Calculated properties

HSE06 run on TiMo3Te8 in Cm, neutral Ti-on-Mo antisite (site 2 of 2), 24-atom cell finished: density of states within about 0.4 eV of the Fermi level = 0.295 states/eV per atom
PET-OMat-S (machine-learned potential) run on L21 TiCu2Al, point defect Zn_Al, site fraction 1/8 finished: substitution energy = 0.46 eV